Calculated properties

Q: What does HSE06@PBE give for a two-dimensional structure of MoSeTe (biaxial strain ε$_{∥}$ = +1.2%)?
A: The ionization potential is 5.19 eV.

Q: What does DFT-LDA give for a two-dimensional structure of NbTaSe$_{2}$S$_{2}$I$_{4}$ (uniaxially strained in-plane by +1.5%, normal to a shortest lattice vector)?
A: The ionization potential is 5.29 eV.

Q: What does HSE06@PBE give for a two-dimensional structure of indium(I) bromide?
A: The ionization potential is 5.53 eV.

Task: estimate the rev-vdW-DF2 result for a sheet of GeSb2S4 (remark: doubtful).
Answer: ionization potential 5.24 eV

Task: estimate the DFT-LDA result for a two-dimensional structure of PtHfSe$_{3}$Te (biaxial strain ε$_{∥}$ = +1.6%) (remark: doubtful).
Answer: ionization potential 4.82 eV

Task: estimate the revTPSS result for a two-dimensional structure of ZrSSe.
Answer: ionization potential 5.97 eV

Task: estimate the GGA-PBE result for a two-dimensional structure of calcium iodide.
Answer: ionization potential 6.98 eV

Task: estimate the DFT-LDA result for a sheet of WMoTe4.
Answer: ionization potential 5.04 eV

Q: What does GGA-PBEsol give for a sheet of GeAsSe?
A: The ionization potential is 5.69 eV.

Q: What does r2SCAN meta-GGA give for a two-dimensional structure of copper tungsten sulfide?
A: The ionization potential is 5.86 eV.

Q: What does AM05 give for a two-dimensional structure of FeLiI$_{4}$?
A: The ionization potential is 5.53 eV.

Task: estimate the GGA-PBE result for a sheet of Y2Te3.
Answer: ionization potential 5.81 eV

Q: What does GGA-PBEsol give for a two-dimensional structure of SbNbC$_{2}$ (uniaxially strained in-plane by -2.4%, normal to a shortest lattice vector) (remark: doubtful)?
A: The ionization potential is 5.85 eV.

Q: What does PBE+D3 give for a two-dimensional structure of Sb$_{4}$Ga$_{2}$Se$_{6}$Te$_{3}$ (biaxial strain ε$_{∥}$ = +4%) (remark: doubtful)?
A: The ionization potential is 4.90 eV.

Task: estimate the HSEsol result for a two-dimensional structure of bismuth sulfobromide (biaxial strain ε$_{∥}$ = +0.75%).
Answer: ionization potential 7.27 eV

Q: What does HSE06 hybrid DFT give for a two-dimensional structure of cadmium bromide?
A: The ionization potential is 8.06 eV.

Task: estimate the PW91 result for a sheet of GaTe.
Answer: ionization potential 5.37 eV

Task: estimate the GGA-PBE result for a two-dimensional structure of MoSSe (uniaxially strained in-plane by +1%, normal to a shortest lattice vector) (remark: doubtful).
Answer: ionization potential 5.94 eV

Q: What does rev-vdW-DF2 give for a two-dimensional structure of titanium disulfide (at the lattice parameters of SnS$_{2}$)?
A: The ionization potential is 6.61 eV.

Task: estimate the GGA-PBE result for a sheet of Zr3S5Te (remark: doubtful).
Answer: ionization potential 5.16 eV

Task: estimate the GGA-PBEsol result for a sheet of Bi2Te3 (+3% uniaxial strain along a shortest lattice vector, other dimensions held).
Answer: ionization potential 5.48 eV

Task: estimate the HSE06@PBE result for a sheet of InSbSeTe2 (remark: doubtful: the step to a band edge, which was taken from another method's bands, may not hold here).
Answer: ionization potential 5.25 eV

Q: What does RPBE give for a sheet of SnSe2 (+1% biaxial strain in its plane)?
A: The ionization potential is 5.88 eV.

Task: estimate the GGA-PBEsol result for a sheet of Bi3SbSe6 (+1% uniaxial strain in its plane, at right angles to a shortest lattice vector).
Answer: ionization potential 5.75 eV

Q: What does PBE+D3(BJ) give for a two-dimensional structure of BiSbSe$_{3}$ (remark: doubtful)?
A: The ionization potential is 5.61 eV.

Q: What does GGA-PBE give for a two-dimensional structure of germanium monoxide?
A: The ionization potential is 5.57 eV.

Task: estimate the GGA-PBE result for a sheet of WPI (on the lattice of WPBr) (remark: doubtful).
Answer: ionization potential 5.50 eV

Task: estimate the GGA-PBEsol result for a two-dimensional structure of gallium selenide.
Answer: ionization potential 5.90 eV

Task: estimate the DFT-LDA result for a two-dimensional structure of Zr$_{3}$SSe$_{5}$ (at the lattice parameters of Pt$_{3}$SSe$_{5}$) (remark: doubtful).
Answer: ionization potential 5.61 eV

Task: estimate the PBE0@PBE result for a two-dimensional structure of aluminum monoselenide (at the lattice parameters of GaSe).
Answer: ionization potential 6.61 eV

Q: What does GGA-PBEsol give for a sheet of PtPI (+4% biaxial strain in its plane) (remark: doubtful)?
A: The ionization potential is 4.28 eV.

Q: What does DFT-LDA give for a two-dimensional structure of Al$_{2}$TeSe (remark: doubtful)?
A: The ionization potential is 5.55 eV.